Simulation summary

GGA-PBEsol predicts that Zr migration by the interstitial mechanism in 4H-SiC [P63mc] (path: the lowest for long-range travel within one plane, charge +4) (remark: not checked against measurements) has a migration barrier of 1.83 eV, a migration volume (positive if pressure raises the barrier) of -0.7 Å³, a rate of change of the diffusion barrier with equibiaxial tensile strain in the (001) plane of 67 meV/%, a minimum strain derivative of the migration barrier over orientations, uniaxial stress along [100] (tensile strain positive) of -23 meV/% and an upper limit over orientations of the slope of hopping barrier versus tensile strain, uniaxial loading along [100] of 58 meV/%.
r²SCAN predicts that Pd migration by the vacancy mechanism in rock-salt TiN [Fm-3m] (path: the lowest for long-range travel, on Ti's site, paired with a vacancy of Ti) (remark: not checked against measurements) has a migration barrier of 2.93 eV.
HSE06 on r²SCAN geometries predicts that W diffusing by the vacancy mechanism in dititanium nitride [No. 136] (occupying the Ti lattice site, associated with a missing Ti atom) (remark: not checked against measurements; a hybrid on so coarse a k-mesh is unreliable in a metal; activation energies built on it missed their lab check) has an E$_m$ (3D) of 3.82 eV and a maximum saddle-point energy of the dopant-moving jumps, with the lowest dopant–vacancy pair as zero of 3.82 eV.
r²SCAN gives P$_{\mathrm{i}}$ diffusion in zircon-type ZrSiO$_4$ (path: the lowest for long-range travel along one line, charge -1) (remark: not checked against measurements) a migration barrier of 0.84 eV.
optB86b-vdW on r²SCAN geometries predicts that Li diffusing by the vacancy mechanism in tantalum disilicide [No. 180] (occupying the Si lattice site, associated with a missing Si atom) (remark: not checked against measurements; a lower, disordered structure isn't counted; activation energies built on it missed their lab check) has an energy barrier for migration parallel to [001] of 0.59 eV, an upper limit on the migration energy for diffusion in all three dimensions of 1.32 eV and a maximum saddle-point energy of the dopant-moving jumps, with the lowest dopant–vacancy pair as zero of 0.29 eV.
PBEsol on r²SCAN geometries predicts that Ag diffusing by the vacancy mechanism in C1 N1 Ti2 [No. 141] (ordered compound, not a random alloy, X_Ti–V_Ti pair (X = migrating atom)) (remark: not checked against measurements; activation energies built on it missed their lab check) has a migration energy in the (001) plane of 5.06 eV, an upper limit on the migration energy for diffusion in all three dimensions of 5.35 eV and a maximum saddle-point energy of the dopant-moving jumps, with the lowest dopant–vacancy pair as zero of 3.54 eV.
rev-vdW-DF2 predicts that diffusion of the Si vacancy along the coincidence interface of Pnma NiSi(010) with two sheets of graphene (matched at 4:21 surface cells, rotated by 12.6°, graphene strained by 2.4% and 1%) (remark: the same calculation in r2SCAN missed its lab check; an idealized interface) has a migration activation energy E$_a$,m parallel to [100] of 1.21 eV, a migration activation energy E$_a$,m parallel to [00-1] of 1.21 eV, a minimum migration barrier over directions, relative to the bulk value of 0.28 eV and a migration barrier in the easiest direction minus the bulk's, plus the segregation energy of -0.92 eV.
r²SCAN predicts that diffusion of the pair of substitutional S and a vacancy on Ni sites in bulk CsCl-type NiAl (remark: not checked against measurements) has a migration energy of 2.88 eV.
HSE06 predicts that migration of the N$_{\mathrm{O}}$–V$_{\mathrm{O}}$ pair in periclase (magnesium oxide) (path: the lowest for long-range travel, charge +1) (remark: not checked against measurements) has a migration barrier of 2.53 eV.
GGA-PBEsol gives a missing Al atom in Al3 Pt2 [No. 164] (remark: the same calculation in r2SCAN missed its lab check on diffusion in compounds) a migration barrier in the basal plane of 1.09 eV, an activation enthalpy of diffusion perpendicular to c, ΔH$_f$ + ΔH$_m$, at stoichiometry and 300 °C of 2.92 eV, a diffusion barrier within the basal plane with the lowest metastable state along the pathway as the energy zero of 0.74 eV, an activation energy for migration along [001] of 1.15 eV and a c-axis diffusion activation energy Q, E$_f$ + E$_m$, stoichiometric composition at 300 °C of 2.98 eV.
HSE06 gives Br$_{\mathrm{i}}$ diffusion in baddeleyite-type hafnia (path: the lowest for long-range travel within one plane, charge +1) (remark: not checked against measurements) a migration barrier of 1.67 eV.
r²SCAN gives C$_{\mathrm{i}}$ diffusion in rutile germania (path: the lowest for long-range travel along one line, charge +4) (remark: not checked against measurements) a migration barrier of 1.29 eV, a migration volume (positive if pressure raises the barrier) of 0.4 Å³, a rate of change of the diffusion barrier with equibiaxial tensile strain in the (001) plane of 148 meV/%, a minimum strain derivative of the migration barrier over orientations, uniaxial stress along [100] (tensile strain positive) of 2 meV/% and an upper limit over orientations of the slope of hopping barrier versus tensile strain, uniaxial loading along [100] of 77 meV/%.
r²SCAN predicts that Sb migration by the interstitial mechanism in beta-Ga2O3 [C2/m] (path: the lowest for long-range travel along one line, charge +3) (remark: not checked against measurements) has a migration barrier of 0.98 eV.
r²SCAN gives Ge migration by the vacancy mechanism in CuAl2 [I4/mcm] (on Al's site, paired with a vacancy of Al) (remark: not checked against measurements; activation energies built on it missed their lab check) an energy barrier for migration parallel to [001] of 0.71 eV, an upper bound on the migration barrier within the (110) plane of 0.82 eV, an upper limit on the migration energy for diffusion in all three dimensions of 1.06 eV and a maximum saddle-point energy of the dopant-moving jumps, with the lowest dopant–vacancy pair as zero of 0.71 eV.
RPBE gives a missing Ru atom in ruthenium aluminide [No. 221] (remark: the same calculation in r2SCAN missed its lab check on diffusion in compounds; uses lower magnetic states in which it wasn't relaxed) a migration barrier of 1.97 eV and an E$_a$ of diffusion including the defect formation energy, stoichiometric compound at 300 °C of 3.37 eV.
r²SCAN predicts that Au diffusing by the vacancy mechanism in Al1 N2 Ti1 [No. 141] (ordered compound, not a random alloy, X_N–V_N pair (X = migrating atom)) (remark: not checked against measurements; activation energies built on it missed their lab check) has a migration energy in the (001) plane of 3.88 eV, an upper limit on the migration energy for diffusion in all three dimensions of 4.05 eV and a maximum saddle-point energy of the dopant-moving jumps, with the lowest dopant–vacancy pair as zero of 2.15 eV.